DFT results

With rev-vdW-DF2, we obtain for the point defect V_Pt⁰ in Al4PtRh3 (space group P4/mmm, tetragonal) (32-atom cell, from the pure elements) (remark: doubtful: it includes the strain energy of another functional's geometry) an E_form of 1.53 eV.

Calculations on the point defect V_Te⁰ in TeZn (space group P-3m1, trigonal) (36-atom cell, Zn-rich) with r2SCAN+D4 yield an E_form of 1.63 eV.

With SOGGA11, we obtain for the point defect Si_Ni⁰ (13-fold site) in Ni2Si (space group Pmmn, orthorhombic) (36-atom cell, Si-rich) (remark: doubtful: it includes the strain energy of another functional's geometry) an E_form of 1.57 eV.

With DFT (PBEsol), we obtain for the point defect V_Sc⁰ in OSc6Sn2 (space group Fm-3m, cubic) (36-atom cell, from the pure elements) an E_form of 1.04 eV.

Calculations on the point defect C_i⁰ in CoGe2NiSc (space group I-4m2, tetragonal) (25-atom cell, from the pure elements) with r2SCAN meta-GGA yield an E_form of 2.13 eV.

Calculations on the point defect V_Sb⁰ (site 2 of 2) in Sb2Sn2Te5 (space group Cm, monoclinic) (36-atom cell, from the pure elements) with DFT (PBEsol) (remark: doubtful) yield an E_form of 1.04 eV.

With PET-OMat-S (machine-learned potential), we obtain for the point defect Ni_Si⁰ in NiSi3Y2 (space group P6/mmm, hexagonal) (24-atom cell, from the pure elements) an E_form of 0.78 eV.

Calculations on a neutral Ni-on-Co antisite (site 2 of 2) in Co2NiAl (space group I-4m2) (32-atom cell, from the pure elements) with HSE06 hybrid DFT (remark: doubtful: it includes the strain energy of another functional's geometry) yield an E_form of 0.00 eV.